DFT (r2SCAN) gives Zn and Ta co-doped wurtzite GaN (8.33% and 4.17% of cation sites, respectively) (stress-free, Ga42Zn4Ta2N48 SQS supercell, one configuration, monodomain) (remark: not checked against measurements) an elastic constant C11 of 338 GPa, an elastic constant C12 of 130 GPa, an elastic constant C13 of 100 GPa, an elastic constant C33 of 366 GPa and an elastic constant C44 of 90 GPa.

DFT (PBEsol) gives wurtzite Al0.67Sc0.33N with Ca on 2.08% of the cation sites and O on 2.08% of the anion sites (stress-free, one quasi-random Al31Sc16CaN47O cell, single domain) (remark: not checked against measurements) an elastic constant C11 of 288 GPa, an elastic constant C12 of 148 GPa, an elastic constant C13 of 132 GPa, an elastic constant C33 of 173 GPa and an elastic constant C44 of 96 GPa.

DFT (PBEsol) predicts that wurtzite ZnO with 16.7% Be on the cation sublattice (stress-free, Zn40Be8O48 SQS supercell, one configuration, monodomain) (remark: not checked against measurements) has an elastic constant C11 of 222 GPa, an elastic constant C12 of 124 GPa, an elastic constant C13 of 110 GPa, an elastic constant C33 of 238 GPa and an elastic constant C44 of 45 GPa.

hybrid DFT (HSE06) predicts that cation-codoped polar orthorhombic HfO2 containing La (3.12% of cation sites) and Nb (3.12% of cation sites) (zero stress, single Hf30LaNbO64 SQS, single domain, axis 1 ∥ long axis, axis 3 ∥ P (fluorite reference)) (remark: not checked against measurements) has an elastic constant C11 of 345 GPa, an elastic constant C22 of 410 GPa, an elastic constant C33 of 398 GPa, an elastic constant C23 of 132 GPa, an elastic constant C13 of 98 GPa and an elastic constant C12 of 134 GPa.